{"formula": "B substituting for W in amorphous WN", "case": "unweighted average over sites", "xc": "RPBE on r2SCAN geometries", "remark": "not checked against measurements; a learned potential made the glass; some hops differ from the host atom's; only 1 site gave a value; sites were chosen for an easy hop of the host's atom", "vacancy-hop activation energy relative to W self-diffusion (migration barrier difference minus binding energy) [eV]": 1.15}